Calculated properties

rev-vdW-DF2 run on CH3NCH2 adsorbed on Si/Ti-terminated Ti5Si3(0001) (remark: this method missed its lab check; the program warned about an electronic state) finished: adsorption energy E_ads (negative = bound) = -2.88 eV, E_form (ref. CH4(g), NH3(g), H2(g)) = 0.23 eV
r2SCAN+rVV10 run on ZrO2 in the polar orthorhombic Pca2_1 structure with Al replacing 6.25% of the cations and O vacancies on 1.56% (compensating) and 3.12% (uncompensated) of the O sites, zero stress, one Zr30Al2O61 special quasirandom structure (SQS) (remark: not checked against measurements) finished: polycrystalline bulk modulus in the Hill approximation = 203 GPa, Hill average of the shear modulus, μH = 90 GPa